First-principles data

- Mn monomer on Rh(100): r2SCAN+rVV10 (remark: this method missed its lab check on metal adatoms; the program warned about an electronic state) adsorption energy from the free atom (negative if bound) -4.220 eV
- m-hafnium dioxide, pair made of a H interstitial defect and Sr at the Hf position (H_{i}–Sr_{Hf}), charge 0, spin 1/2, about C1 symmetry, nucleus: Hf with 7 O at 2.02 to 2.44 Å, 2.03 Å from the atom with the most spin: HSE06 hybrid DFT (remark: this charge is never the stable one) net spin on the atom (in its Voronoi cell) -0.015 electrons, net s spin on the atom (in its PAW sphere) -0.001 electrons, net p spin on the atom (in its PAW sphere) -0.001 electrons, net d spin on the atom (in its PAW sphere) -0.015 electrons
- cubic MgO (magnesium monoxide) in Fm-3m, cubic, pair made of Na at the Mg position and Ga at the Mg position (Na_{Mg}–Ga_{Mg}), charge -1, spin 1/2, about C2v symmetry, nucleus: O with 5 Mg at 2.05 to 2.12 Å and 1 Ga at 2.19 Å, 2.19 Å from the atom with the most spin, mean of 2 alike: HSE06 hybrid DFT (remark: this charge is never the stable one) principal ¹⁷O hyperfine value (smallest in size) -111 MHz, principal ¹⁷O hyperfine value (middle in size) -111 MHz, principal ¹⁷O hyperfine value (largest in size) -143 MHz, core-polarization part of the isotropic ¹⁷O hyperfine coupling 6.50 MHz
- MoCl5 adsorbed on NH2/NH3-terminated GaN(0001), 3 NH2 and 1 NH3 per 4 top Ga atoms, coverage 0.95 per nm², intact: r2SCAN+rVV10 (remark: not checked against measurements; the gap nearly closes, so it's sensitive to the cell and method; the slab has an unscreened polarization field) adsorption energy (negative if bound) -0.65 eV
- gas-phase dissociation NbCl4(OiPr) → NbCl3(OiPr) + Cl: r2SCAN-D4//ωB97X-D3(BJ) (remark: not checked against measurements) bond dissociation energy at 0 K 3.46 eV
- transition state for C diffusion into Si-terminated ZrSi2(021), axes c < a < b, 1.6 C atoms/nm², between its most stable site up to 2.58 Å deep and that 2.58 to 5.16 Å deep: rev-vdW-DF2 largest displacement of a host atom 0.28 Å, strain energy of the host lattice 0.50 eV
- alpha-quartz GeO2 in P3121, F on O's site next to Y on Ge's site, charge -1, spin 1/2, about C1 symmetry, nucleus: O with 2 Ge at 1.74 to 1.77 Å, 1.77 Å from the atom with the most spin: HSE06 hybrid DFT (remark: this charge is never the stable one) isotropic ¹⁷O hyperfine coupling a -33.1 MHz, axial ¹⁷O hyperfine coupling b (A∥ = a + 2b) -11.0 MHz, quadrupole coupling eQVzz/h of ¹⁷O -7.42 MHz, field-gradient asymmetry η 0.61, net spin on the atom (in its Voronoi cell) 0.062 electrons, net s spin on the atom (in its PAW sphere) 0.004 electrons
- amorphous phase of In-Ga-Zn-O with 1:4:1 cation stoichiometry, O atom (bonded to 3 Ga at 1.84 to 1.91 Å) (the 3rd highest in coupling of 3 such), defect-free, quenched sample 4: LAK on r2SCAN geometries (remark: such values missed their lab check; a learned potential made the glass) quadrupole coupling C_Q of ¹⁷O 3.65 MHz
- amorphous phase of In-Ga-Zn-O with 4:1:1 cation stoichiometry, 19 O atoms (those within 4 Å of the defect) at an O vacancy with one H 2.6 Å away (charge -1; as H on metal; the missing O was bonded to 3 In and 1 Zn; the metals nearest to the vacant site are Ga at 1.7 Å, In at 1.7 Å, In at 2.5 Å, In at 2.9 Å and Zn at 3.2 Å): r2SCAN meta-GGA (remark: not checked against measurements; a learned potential made the glass; metals trap two of the electrons, and in HSE06 such forms are almost never as stable as charge +1; without the cell's charged background, about 0.2 eV higher per unit of positive charge) mean initial-state O 1s binding-energy shift (relative to the same atoms without the defect) -0.06 eV
- polar Pca2₁ HfO2 containing La on 6.25% of cation sites together with compensating O-site vacancies on 1.56% of O sites, (111) film at +1% biaxial strain, one quasi-random Hf30La2O63 cell, uniform polarization reversal through the tetragonal structure: HSE06 on r2SCAN+rVV10 geometries (remark: not checked against measurements) switching barrier 74.6 meV per formula unit
- gas-phase conversion of Ru(OH)2Cl2 to Ru(OH)3Cl via protonolysis by H2O with release of HCl: ωB97X-D3(BJ) activation entropy at 298 K and 1 bar (from separated reactants, singlet path) -157.7 J/(mol K), zero-point contribution to the activation enthalpy (from separated reactants, singlet path) -2.7 kJ/mol
- Li at an Ta site in a-Ta4N, mean over sites: RPBE on r2SCAN geometries (remark: not checked against measurements; a learned potential made the glass) substitution energy (against bulk Li and bulk Ta) 0.75 eV
- otherwise H-covered diamond(001)-2×1, reaction C2H2(g) → C2H2* (addition to dangling bonds; one C atom bonds to the bare site) at a bare C atom, a neighbouring C bears H, 1.01 nm² cell: r2SCAN+rVV10 length of the new C-C bond in the product 1.51 Å
- amorphous phase of In-Ga-Zn-O with 2:3:1 cation stoichiometry, Ga atom (with a share of the trapped electrons; neighbours O at 1.84, 1.92 and 1.93 Å; nearest metal In at 2.75 Å; 1.98 Å from the defect) at an O vacancy (charge 0; the missing O was bonded to 1 In, 1 Ga and 1 Zn; nearest metals In at 1.8 Å, Ga at 2.0 Å, Zn at 2.2 Å, In at 3.3 Å and In at 3.5 Å): r2SCAN ΔSCF (remark: not checked against measurements; a learned potential made the glass; includes a lasting rearrangement of the glass) core-level Ga 2p binding-energy shift (relative to its element's mean in the defect-free film) -0.13 eV
- gas-phase reaction HfCp2Cl2 + cyclo[OSiH2OSiH2OSiH2] → Hf(OSiH2OSiH2OSiH2(cyclo[CHCHCHCHCH]))CpCl2, second reactant: a molecular model of a siloxane ring of three Si; surface modeled: silica: ωB97X-D3(BJ) Hf-C distance (reacting bond in the first reactant) 2.48 Å, Hf-C Mayer bond order (reacting bond in the first reactant) 1.80, Hirshfeld charge on the Hf in the first reactant 0.51 e, Si-O distance (reacting bond in the second reactant) 1.64 Å, Si-O Mayer bond order (reacting bond in the second reactant) 1.11, Hirshfeld charge on the Si at the reaction site in the second reactant 0.51 e
- zinc-blende SiGe in F-43m, Fe on Si's site, an ordered alloy, charge 0, spin 2, about C3v symmetry, nucleus: Si with 4 Ge at 2.40 to 2.42 Å, 3.88 Å from the atom with the most spin, mean of 3 alike: HSE06 hybrid DFT (remark: the isotropic part lacks core polarization) isotropic ²⁹Si hyperfine coupling a -2.98 MHz, axial ²⁹Si hyperfine coupling b (A∥ = a + 2b) -0.09 MHz